cubic IrCdNaH6 [F-43m, No. 216], pressurized to 2.5 GPa / PBEsol (remark: without LO-TO splitting) / highest zone-center phonon: 2097 cm-1